Simulation summary

Compound	Case	Method	Remark	ΔEV on doping (host-core aligned) [eV]	Spectral weight retained by the valence band edge [%]	Oxygen character of the valence band edge [%]	Ev(minority spin) − Ev(majority spin) [eV]
GaAlAs2 (P-4m2) with O on 6.25% of the As sites (1.4×10²¹ cm⁻³)	ordered alloy, periodic array of neutral dopants, at the undoped r2SCAN lattice, site symmetry mm2, no spin-orbit coupling	TASK on r2SCAN geometries	not checked against measurements; another form is close in energy, and other methods may prefer it	-0.157	79	1.6	0.035